| Compound | Space group | Functional | net magnetization [μ_B/atom] |
|---|---|---|---|
| potassium thallium selenide KTlSe | No. 62 | r²SCAN | 0.00 |